{"compound": "CH3CH(CH3)CH3 adsorbed on the (10-11) facet of Ni2Al3 with Al as the terminating layer", "method": "optB88-vdW//rev-vdW-DF2", "remark": "the same calculation in rev-vdW-DF2 missed its lab check", "energy of adsorption (negative = exothermic) [eV]": -0.47, "formation energy ΔE_f with respect to gaseous CH4 and H2 [eV]": 1.43}
{"compound": "W(CO)6 on the bare palladium (111) surface", "system": "undissociated, 0.95 molecules/nm²", "method": "vdW-DF2", "remark": "the same calculation in r2SCAN+rVV10 missed its lab check; at best metastable, as a reacted form is lower in r2SCAN+rVV10", "adsorption energy, defined as E(adsorbate/surface) − E(surface) − E(free adsorbate) [eV]": -0.70}
{"compound": "Ti(N(CH3)2)4 adsorbed on Si-terminated C54-TiSi2(111) precovered with 7.7 CH3 per nm²", "system": "simulation cell of 1.82 nm² in the surface plane", "method": "optB88-vdW//rev-vdW-DF2", "remark": "the same calculation in rev-vdW-DF2 missed its lab check on clean surfaces; the surface itself rearranges", "energy of adsorption (negative = exothermic) [eV]": -0.81}
{"compound": "Si3H8 adsorbed on Si-terminated PtSi(011) (axes b < a < c) carrying 15.8 preadsorbed Si per nm²", "system": "simulation cell of 1.58 nm² in the surface plane", "method": "optB88-vdW//rev-vdW-DF2", "remark": "the same calculation in rev-vdW-DF2 missed its lab check on clean surfaces; the search may have missed a lower arrangement of the layer", "energy of adsorption (negative = exothermic) [eV]": -0.66, "ΔΔE_ads vs. clean surface (positive = weaker binding) [eV]": -0.07}
{"compound": "aminated m-HfO2(001) (3.8 bridging NH2, 3.8 bridging OH per nm²) with adsorbed AsH3", "system": "undissociated, 0.95 molecules/nm²", "method": "RPBE-D3//r2SCAN+rVV10", "remark": "not checked against measurements; the surface is metastable, as it has a lower form", "adsorption energy, defined as E(adsorbate/surface) − E(surface) − E(free adsorbate) [eV]": -0.36}
{"compound": "hexafluoroacetylacetone (enol) adsorbed on β-Si3N4(0001) with 6.0 OH and 6.0 NH per nm²", "system": "undissociated, 0.67 molecules/nm²", "method": "rev-vdW-DF2//r2SCAN+rVV10", "remark": "not checked against measurements; the surface is metastable, as it has a lower form", "adsorption energy, defined as E(adsorbate/surface) − E(surface) − E(free adsorbate) [eV]": -0.58}
{"compound": "H2 adsorbed on Ru/Si-terminated CsCl-type RuSi(110) precovered with 15.4 F per nm²", "system": "0.97 nm² cell", "method": "optB88-vdW//rev-vdW-DF2", "remark": "the same calculation in rev-vdW-DF2 missed its lab check on clean surfaces; the surface itself rearranges; the layer rearranges into a lower form than its reference; an adsorbed state may be short-lived; the layer has a lower arrangement that the search missed; the search may have missed a lower arrangement of the layer; may include a further rebuilding of the surface; the layer is metastable", "energy of adsorption (negative = exothermic) [eV]": 0.55, "ΔΔE_ads vs. clean surface (positive = weaker binding) [eV]": 0.81}
{"compound": "CH3Br on Si-terminated HfSi(210) (b < c < a setting)", "method": "r2SCAN+rVV10//rev-vdW-DF2", "remark": "the same calculation in rev-vdW-DF2 missed its lab check", "energy of adsorption (negative = exothermic) [eV]": -0.93, "formation energy (gas-phase references: CH4, HBr, H2) [eV]": -0.08}
{"compound": "Ni(CH2CHCH2)2 adsorbed on Si-terminated NiSi2(111) precovered with 15.6 Ni per nm²", "system": "simulation cell of 1.15 nm² in the surface plane", "method": "rev-vdW-DF2", "remark": "this method missed its lab check on clean surfaces; an adsorbed state may be short-lived", "energy of adsorption (negative = exothermic) [eV]": -2.41}
{"compound": "CH3CH2I adsorbed on the Mo(110) surface with 2.3 preadsorbed EtCp ligands per nm²", "system": "simulation cell of 1.75 nm² in the surface plane", "method": "r2SCAN+rVV10//rev-vdW-DF2", "remark": "the same calculation in rev-vdW-DF2 missed its lab check on clean surfaces", "energy of adsorption (negative = exothermic) [eV]": -0.90}
{"compound": "Ir(acac)(CO)2 adsorbed on Ir(211) precovered with 7.7 CO per nm²", "system": "1.82 nm² cell, acac: acetylacetonate", "method": "optB88-vdW//rev-vdW-DF2", "remark": "the same calculation in rev-vdW-DF2 missed its lab check on clean surfaces; an adsorbed state may be short-lived; it may split as it lands", "energy of adsorption (negative = exothermic) [eV]": -1.95, "ΔΔE_ads vs. clean surface (positive = weaker binding) [eV]": 2.30}
{"compound": "Si2Cl6/AlN(10-10), clean surface", "system": "undissociated, 1.08 molecules/nm²", "method": "r2SCAN+rVV10 in VASP", "remark": "not checked against measurements; at best metastable, as a reacted form is lower in r2SCAN+rVV10", "adsorption energy, defined as E(adsorbate/surface) − E(surface) − E(free adsorbate) [eV]": -1.16}
{"compound": "HfCp(NMe2)3 adsorbed on hydroxylated wurtzite ZnO(0001), with 5.6 bridging OH per nm²", "system": "undissociated, 0.92 molecules/nm²", "method": "HSE06-D3//r2SCAN+rVV10", "remark": "not checked against measurements; partly dissociated, with a bond stretched by over 18%; the slab has an unscreened polarization field; a bond of the surface opens", "adsorption energy, defined as E(adsorbate/surface) − E(surface) − E(free adsorbate) [eV]": -2.55}
{"compound": "GeH4 adsorbed on fluorinated bixbyite In2O3(111), with 3.4 bridging F per nm²", "system": "coverage 0.56 per nm², intact", "method": "rev-vdW-DF2//r2SCAN+rVV10", "remark": "not checked against measurements; at best metastable, as a reacted form is lower in r2SCAN+rVV10", "adsorption energy, defined as E(adsorbate/surface) − E(surface) − E(free adsorbate) [eV]": -0.39}
{"compound": "SiMe3(NHSiMe3) adsorbed on Si(111), with one Cl on each top Si atom", "system": "undissociated, 0.87 molecules/nm²", "method": "r2SCAN+rVV10", "remark": "not checked against measurements", "adsorption energy, defined as E(adsorbate/surface) − E(surface) − E(free adsorbate) [eV]": -0.45}
{"compound": "AlCl/Rh(100) adsorption system", "method": "r2SCAN+rVV10//rev-vdW-DF2", "remark": "the same calculation in rev-vdW-DF2 missed its lab check", "energy of adsorption (negative = exothermic) [eV]": -4.38, "formation energy w.r.t. Al(s) + HCl(g) + H2(g) [eV]": -3.62}
{"compound": "InMe3 adsorbed on GaN(10-10), with one NH2 on each top Ga and one H on each top N", "system": "undissociated, 1.01 molecules/nm²", "method": "rev-vdW-DF2//r2SCAN+rVV10", "remark": "not checked against measurements", "adsorption energy, defined as E(adsorbate/surface) − E(surface) − E(free adsorbate) [eV]": -0.88}
{"compound": "Al(CH3)3 adsorbed on the Ru(10-15) surface precovered with 7.4 × 10^14 CH3/cm²", "system": "simulation cell of 1.35 nm² in the surface plane", "method": "optB88-vdW//rev-vdW-DF2", "remark": "the same calculation in rev-vdW-DF2 missed its lab check on clean surfaces; a bond is so stretched that an adsorbate may be little more than its pieces; the layer rearranges into a higher form than its reference, and a lower one may exist; an adsorbed state may be short-lived", "energy of adsorption (negative = exothermic) [eV]": -0.97}
{"compound": "MoF6 on Si0.5Ge0.5(100) whose Si–Ge dimers carry OH on Si and H on Ge, alternating sides along the row", "system": "undissociated, 0.82 molecules/nm²", "method": "RPBE-D3//r2SCAN+rVV10", "remark": "not checked against measurements; the gap nearly closes, so it's sensitive to the cell and method; one random arrangement of the alloy; at best metastable, as a reacted form is lower in r2SCAN+rVV10", "adsorption energy, defined as E(adsorbate/surface) − E(surface) − E(free adsorbate) [eV]": -0.88}
{"compound": "adsorbed Si2H6 on NiSi(111) (mixed Ni/Si termination, CH2CHCH2 precoverage 1.7 nm⁻²)", "system": "simulation cell of 1.16 nm² in the surface plane", "method": "RPBE//rev-vdW-DF2", "remark": "the same calculation in rev-vdW-DF2 missed its lab check on clean surfaces; an adsorbed state may be short-lived; it may split as it lands", "energy of adsorption (negative = exothermic) [eV]": 0.25}
{"compound": "WF6 on the hydroxylated (001) facet of monoclinic-phase ZrO2 bearing 7.5 bridging OH nm⁻²", "system": "undissociated, 0.93 molecules/nm²", "method": "HSE06-D3//r2SCAN+rVV10", "remark": "not checked against measurements; at best metastable, as a reacted form is lower in r2SCAN+rVV10", "adsorption energy, defined as E(adsorbate/surface) − E(surface) − E(free adsorbate) [eV]": -1.55}
{"compound": "SiCl4 adsorbed on Si-terminated TaSi2(10-12) precovered with 7.9 Cl per nm²", "system": "1.53 nm² cell", "method": "rev-vdW-DF2", "remark": "this method missed its lab check on clean surfaces; the surface itself rearranges; the layer rearranges into a lower form than its reference; may include a further rebuilding of the surface", "energy of adsorption (negative = exothermic) [eV]": -0.36, "ΔΔE_ads vs. clean surface (positive = weaker binding) [eV]": 0.05}
{"compound": "acetic acid adsorbed on bare amorphous Al2O3", "system": "undissociated, 0.90 molecules/nm²", "method": "r2SCAN+rVV10", "remark": "not checked against measurements; one small patch, and a learned potential made the glass; at best metastable, as a reacted form is lower in r2SCAN+rVV10", "adsorption energy, defined as E(adsorbate/surface) − E(surface) − E(free adsorbate) [eV]": -1.95}
{"compound": "CH3N(CH3)CH2C(CH3)O adsorbed on Al/Cu-terminated η2-CuAl(001) (axes b < c < a)", "method": "RPBE//rev-vdW-DF2", "remark": "the same calculation in rev-vdW-DF2 missed its lab check", "energy of adsorption (negative = exothermic) [eV]": -1.32, "formation energy with CH4(g), H2O(g), NH3(g) and H2(g) as reference species [eV]": 5.06}